* HfSi2 (C2/c), Sn-for-Si substitution (next to 4 Hf and 4 Si), on 1 of 20 sublattice sites: hybrid DFT (HSE06) substitutional energy 0.88 eV
* TaTi2Sb (P42/mmc): DFT (r2SCAN) a-axis lattice constant 5.197 Å, c 5.289 Å
* AuPd2Si4 (R-3m), neutral Pd vacancy, 28-atom supercell: AM05 DOS near EF (about ±0.4 eV) 0.329 states/eV per atom
* fergusonite LaNbO4 (C2/c), Sr substituting for La, 1 in 4: DFT (PBEsol) substitutional energy 4.16 eV
* CdZn3Te4 (R3m), Al substituting for Cd, 1 in 4: DFT (r2SCAN) a-axis lattice constant 4.398 Å, c 43.20 Å, average distance from the impurity site to the 4 nearest atoms 2.668 Å, volume change per atom -0.055 %
* BaPb3 (R-3m): DFT (PBEsol) DOS near EF (about ±0.4 eV) 0.512 states/eV per atom
* (010) Co3PdSiGe3 surface (Cm), slab thickness = 5.4 Å: hybrid DFT (HSE06) DOS near EF (about ±0.2 eV) 0.251 states/eV per atom
* Ta4Al2CN (P-3m1): DFT (r2SCAN) mean atomic volume 14.0 Å³ per atom
* CuIr2O6 (P42/mnm): DFT (PBEsol) DOS near EF (about ±0.4 eV) 0.670 states/eV per atom, G_VRH 68.40 GPa, VRH Young's modulus 187.5 GPa, second-order elastic constant C11 259.1 GPa, second-order elastic constant C12 233.8 GPa, second-order elastic constant C13 189.8 GPa
* ordered Mg0.5Zn0.5O (P-421m), neutral Zn vacancy (site 1 of 2), 32-atom supercell: DFT-LDA calculated largest eigenvalue gap in the neighborhood of the Fermi level 1.484 eV, calculated HOMO-LUMO energy gap ΔEHL 0.000 eV; vs experiment: Mg0.5Zn0.5O (alloy): band gap 4.5 eV (film)
* CuBa2H6 (I4/mmm): DFT (PBEsol) (remark: doubtful: it relaxed to a cell whose proportions differ from the given one's by over 8%) mean atomic volume 12.7 Å³ per atom
* Ni4PdSc (F-43m), neutral Ni-on-Pd antisite defect, 24-atom supercell: DFT (r2SCAN) average outward displacement of the defect's nearest neighbors -0.025 Å, maximum host-atom displacement Δr_max 0.030 Å
* Sn2Ca3O7 (Cmc21): MACE-MPA-0 (machine-learned potential) formation energy from the elements -2.52 eV/atom
* Ga4P3Bi (P-43m): hybrid DFT (HSE06) calculated bandgap 0.66 eV
* ordered Zr0.5Ti0.5PdCuIn (P-4m2), Sc-for-Zr substitution, on 1 of 4 sublattice sites: MACE-MPA-0 (machine-learned potential) substitutional energy -0.40 eV
* BiMg2Li2As (P-4m2): DFT (PBEsol) Debye temperature from elastic constants 303.1 K
* ordered Ga0.8Al0.2As0.8Sb0.2 (R3m): SevenNet-l3i5 (machine-learned potential) (remark: without LO-TO splitting) highest Γ-point phonon frequency 337 cm-1
* SnCe3S8 (Pm-3m): DFT (PBEsol) mean atomic volume 22.5 Å³ per atom
* Bi4ScYbO8I2 (I4/mmm): DFT (r2SCAN) mass density 8.194 g cm⁻³, average distance from each atom to its closest neighbor 2.400 Å, a-axis lattice constant 5.463 Å, c 19.50 Å, average distance from Yb to its 8 nearest neighbors 2.382 Å, average distance from Sc to its 8 nearest neighbors 2.288 Å
* SnNb (Cmcm): DFT (r2SCAN) calculated bandgap 0.00 eV
* NbV2Ir5 (Amm2): DFT (PBEsol) mean atomic volume 14.1 Å³ per atom
* (10-10) Ru5W surface (P-62m), slab thickness = 8.2 Å: DFT (PBEsol) work function Φ 4.53 eV
* (110) CuAu2Sc3 surface (P4/mmm), slab thickness = 9.4 Å: hybrid DFT (HSE06) calculated bandgap 0.00 eV
* YAsS (Pnma): CAM-B3LYP (remark: doubtful: the cell isn't fully relaxed) calculated largest eigenvalue gap in the neighborhood of the Fermi level 1.492 eV, calculated HOMO-LUMO energy gap ΔEHL 1.492 eV
* MnAg7AuCu2 (Cm): vdW-DF2 total magnetic moment per atom 0.36 μB/atom
* (100) PbCs2Cl2Br2 surface (I4/mmm), slab thickness = 14.0 Å: DFT (PBEsol) specific surface energy 0.11 J/m²
* Pb8Se3Te5 (P2/m): PET-MAD-S 1.6 (machine-learned potential) mean atomic volume 33.1 Å³ per atom
* TiMn2Ga3 (Cmmm): DFT (PBEsol) formation energy from the elements -0.25 eV/atom
* (100) Au6Pd2Cr surface (C2/m), slab thickness = 11.5 Å: DFT (PBEsol) (remark: not the ground state) calculated bandgap 0.00 eV
* ZrSnO3 (R-3), neutral Sn vacancy, 40-atom supercell: CAM-B3LYP calculated largest eigenvalue gap in the neighborhood of the Fermi level 3.623 eV
* Au4InGa2 (R-3m), (10-11) surface, 10.9 Å film: DFT (r2SCAN) work function Φ 4.52 eV
* ZnPdYb, slab cut parallel to the (001) plane, ~8 Å thick, outermost Yb replaced by Ce: rev-vdW-DF2 work function Φ 2.98 eV